Simulation summary

crystal & case & method & remark & activation barrier from the separately adsorbed reactants [eV] \\
\hline
surface reaction RuCl₄* + Al* → RuCl₃* + AlCl* on the Al-terminated RuAl(100) surface & - & r2SCAN+rVV10//rev-vdW-DF2 & the same calculation in rev-vdW-DF2 missed its lab check; the saddle is only one stage's, and another may be higher; DFT didn't follow the whole path & 0.53 \\
reaction Mo(PhEt)* + O* → Mo* + cyclo[C(CH2CH3)(O)CHCHCHCHCH]* on Mo(321) & PhEt: ethylbenzene & r2SCAN+rVV10//rev-vdW-DF2 & the same calculation in rev-vdW-DF2 missed its lab check; the saddle is only one stage's, and another may be higher; the barrier may be too low, as DFT didn't follow the whole path; DFT didn't follow the whole path & 2.60 \\
surface reaction Rh(PF$_{3}$)$_{2}$(ads) + AlH$_{3}$Cl(ads) → RhH(PF$_{3}$)$_{2}$(ads) + AlH$_{2}$Cl(ads) on Al/Rh-terminated RhAl(110) & - & rev-vdW-DF2 & this method missed its lab check; only an estimate, as no saddle converged & 1.80 \\
surface reaction Si$_{3}$H$_{8}$_ads + Cl_ads → SiH$_{3}$SiH$_{2}$SiH$_{2}$_ads + HCl_ads on Si-terminated NbSi$_{2}$(10$\bar{1}$2) & - & RPBE//rev-vdW-DF2 & a lower path, on which other bonds change too, may exist & 1.83 \\
reaction ScCp2Cl* + H* → ScCpCl* + CpH* on Sc/Si-terminated ScSi(010) (axes c < a < b) & - & rev-vdW-DF2 & this method missed its lab check; the saddle is only one stage's, and another may be higher; DFT didn't follow the whole path & 1.31 \\
reaction CHC(O)O* + O* → CC(O)O* + OH* on the Ir(211) surface & - & optB88-vdW//rev-vdW-DF2 & the same calculation in rev-vdW-DF2 missed its lab check & 1.77 \\
conversion of the ring substituent CH(CH$_{3}$)$_{2}$ to C(CH$_{3}$)$_{2}$ in adsorbed cyclo[C(CH(CH$_{3}$)$_{2}$)CHCHC(CH$_{2}$)CHCH] by O*, with formation of OH*, on Ru(0001) & - & rev-vdW-DF2 & this method missed its lab check & 1.64 \\
step in which adsorbed TiF$_{4}$ and adsorbed AlI$_{3}$ react to give adsorbed AlFI$_{3}$ and adsorbed TiF$_{3}$ on Al-terminated Al$_{3}$Ti(110) & - & rev-vdW-DF2 & this method missed its lab check; only an estimate, as no saddle converged; further bonds break past the saddle & 2.41 \\
the reaction Rh(acac)(cod)* + O* → Rh(acac)* + cyclo[CH(O)CH2CH2CHCHCH2CH2CH]* on Rh(111) & acac: acetylacetonate, cod: 1,5-cyclooctadiene & RPBE//rev-vdW-DF2 & the path may rise further; only an estimate, as no saddle converged & 2.66 \\
reaction Cu(dmap)2* + H* → Cu(dmap)* + Hdmap* on Cu(111) & Hdmap: 1-dimethylamino-2-propanol, dmap: 1-dimethylamino-2-propoxide & RPBE//rev-vdW-DF2 & the saddle is only one stage's, and another may be higher; DFT didn't follow the whole path & 0.86 \\
step in which adsorbed Ta(CH$_{3}$)$_{3}$Cl$_{2}$ and adsorbed AlH(CH$_{3}$)$_{2}$ react to give adsorbed Ta(CH$_{3}$)$_{3}$Cl and adsorbed AlH(CH$_{3}$)$_{2}$Cl on Al-terminated Al$_{3}$Ta(110) & - & rev-vdW-DF2 & this method missed its lab check; an adsorbed state has a lower form, perhaps behind a barrier; DFT didn't follow the whole path & 0.62 \\
formation of Ta(NH)* and HCl* from Ta(NH)Cl* and H* on the nitrogen-terminated (10$\bar{1}$1) facet of ε-TaN & - & RPBE//rev-vdW-DF2 & freeing the products takes more than this barrier; probably too high; only an estimate, as no saddle converged; a reactant or product has no intact minimum & 3.32 \\